First-principles data

We ran r2SCAN+rVV10 on the band of the rock of NH2 bonded to Hf and Si (one mode per cell) at the reacting site after the step N-H* + HfCl4 → N-HfCl3* + HCl on Si(100)-(2×1), with one NH2 and one H on each dimer, and every NH2 on the same side of the row (1.2 nm² cell) (remark: not checked against measurements; this method's intensities are noisy on Si and Ge, and weak ones by twofold or more; the product may have lower forms) and found that its integrated IR absorption intensity per cell, polarised along the surface normal is 0.4 km/mol. When an isolated pair of neutral B and Cu atoms (lowest electronic state found, relative to the separate atoms) is calculated with scalar-relativistic MP2 (remark: not checked against measurements), the interaction energy at a separation of 0.1 Å is 10241.9 eV, the interaction energy at a separation of 0.125 Å is 7126.0 eV, the interaction energy at a separation of 0.15 Å is 5176.2 eV, the interaction energy at a separation of 0.2 Å is 2945.4 eV, the interaction energy at a separation of 0.25 Å is 1806.9 eV and the interaction energy at a separation of 0.3 Å is 1182.8 eV. We ran HISS on oxygen vacancy (V_O) in amorphous gallium zinc oxide with Ga:Zn = 2:1 (simulation cell of 168 atoms, sample ID 4) (remark: a learned potential made the glass; not checked against measurements) and found that its thermodynamic (+2/0) level measured downwards from the conduction band minimum, with the site optimized separately for each charge state is 0.76 eV. When Cl diffusion along the Σ3(112)[1-10] symmetric tilt GB in bcc Mo is calculated with PBEsol (remark: the same calculation in r2SCAN missed its lab check), the migration energy of the Cl interstitial or interstitialcy along [1-10] is 1.13 eV and the migration energy of the Cl interstitial or interstitialcy along [11-1] is 1.16 eV. When an isolated neutral Rb–Y atom pair (lowest state found, referenced to the free atoms) is calculated with scalar-relativistic LDA (remark: not checked against measurements), the interaction energy at a separation of 2.2 Å is 2.330 eV, the interaction energy at a separation of 2.4 Å is 0.972 eV, the interaction energy at a separation of 2.6 Å is 0.286 eV, the interaction energy at a separation of 2.8 Å is -0.089 eV, the interaction energy at a separation of 3 Å is -0.296 eV and the interaction energy at a separation of 3.25 Å is -0.402 eV. We ran r2SCAN+rVV10 on lead-doped Hf0.5Zr0.5O2 in the polar Pca2_1 phase, Pb on 9.38% of cation sites with compensating V_O on 4.69% of O sites (fully relaxed Zr15Hf14Pb3O61 supercell, one special quasi-random structure) and found that its mean Bader charge on Pb atoms is 1.36 e, its mean Bader charge on Hf atoms is 2.71 e, its mean Bader charge on Zr atoms is 2.68 e and its mean Bader charge on O atoms is -1.35 e. We ran r2SCAN on Si3Ge in the P-4m2 structure with 4.17% As occupancy of the Si sublattice (1.5×10²¹ cm⁻³) (ordered alloy, periodic array of neutral dopants, site beside 2 Si and 2 Ge, at the undoped r2SCAN lattice, a competing form, moved to the site beside 4 Si, site symmetry -42m) (remark: not checked against measurements) and found that its energy relative to the preferred form with site symmetry mm2 is 0.06 eV, its mean As nearest-neighbour bond length is 2.430 Å and its displacement of the As atom from its ideal lattice site is 0.00 Å. When B on Si's site next to C on N's site in β-Si3N4 (P63/m) (in its lowest form at each charge) is calculated with HSE06 (remark: not checked against measurements), the relaxation volume in charge state +1 with the Fermi level at the valence band maximum is -2.4 Å^3 and the Ω_rel for q = +1 with E_F at the conduction-band minimum is -0.2 Å^3. We ran r2SCAN + SOC + Boltzmann transport with a constant relaxation time on PdPb2 (I4/mcm) (r2SCAN structure) (remark: the same calculation in r2SCAN missed its lab check on Hall coefficients for a constant mean free path; a component's sign depends on the scattering that is assumed) and found that its low-field Hall coefficient R_0 for H ∥ a at T = 295 K is 0.617 ×10⁻¹⁰ m³/C, its low-field ordinary Hall coefficient R_H at 295 K for B ∥ c is -2.57 ×10⁻¹⁰ m³/C and its ordinary ⟨R_H⟩ (295 K, B → 0, orientation average) is -0.445 ×10⁻¹⁰ m³/C. When interstitial C at the 31° (-5 -3 4)/(-3 2 1) asymmetric grain boundary in θ-CuAl2 (MLIP stability rank 50/95 (rank 1 most stable), solute coverage 0.91 atoms/nm²) is calculated with r2SCAN (remark: not checked against measurements), the segregation energy E_seg referenced to the lowest-energy site in bulk CuAl2 (negative = favorable) is 0.32 eV. We ran r2SCAN on HSE06 geometries on a substitutional cobalt impurity at the hafnium site (CoHf) in monoclinic HfO2 (charge 0, spin 5/2, about C1 symmetry, nucleus: O with 1 Co at 2.11 Å and 3 Hf at 2.14 to 2.26 Å, 2.11 Å from the atom with the most spin) (remark: a lower, rearranged state exists; in a test radical the isotropic part was over 25% off the all-electron value) and found that its ¹⁷O hyperfine coupling (A_xx + A_yy + A_zz)/3 is -10.3 MHz and its ¹⁷O anisotropic hfi parameter (A∥ − a)/2 is -3.59 MHz. We ran harmonic transition-state theory on RPBE//rev-vdW-DF2 on CHCHCCHO* → CHCHCCO* + H* on Cu(111) and found that its log10 of the forward rate constant in s⁻¹ at 200 °C is 5.9, its log10 of the forward rate constant in s⁻¹ at 300 °C is 7.3, its log10 of the forward rate constant in s⁻¹ at 400 °C is 8.3 and its log10 of the reverse reaction rate per site in s⁻¹ at unit coverages and 300 °C is 7.4. When an ordered monolayer of the thiol C2H6S (R-SH → RS* + ½ H2, R = ethyl) on pristine (0001) facet of Co (packing density 5.44 molecules/nm², 2 per supercell) is calculated with r2SCAN+rVV10 on rev-vdW-DF2 geometries (remark: this kind of calculation missed its lab check; such changes were mostly too negative), the WF shift vs. uncoated substrate is -1.82 eV. When CoCp(CO)2 adsorbed on amorphous InGaZnO4 with 6.9 OH per nm² (coverage 0.86 per nm², intact) is calculated with RPBE-D3//r2SCAN+rVV10 (remark: not checked against measurements; one small patch, and a learned potential made the glass; the surface is metastable, as it has a lower form), the ΔE_ads (negative means binding) is -0.81 eV. When crystalline germanium (Fd-3m) with 3.4×10²⁰ cm⁻³ of gallium impurities occupying 0.781% of the lattice sites (regularly spaced neutral dopants, constrained to the pristine r2SCAN cell, no SO coupling, CBM assigned to the L point) is calculated with LAK on r2SCAN geometries (remark: not checked against measurements), the Fermi energy below the valence band edge for jellium doping of the pure host to the same hole density is 0.208 eV. We ran PBEsol on monoclinic (P21/c) HfO2 with Se on 6.25% of the anion sites (no external stress, supercell composition Hf32O60Se4) (remark: not checked against measurements) and found that its ΔE relative to the polar Pca2_1 phase is -57.7 meV per formula unit.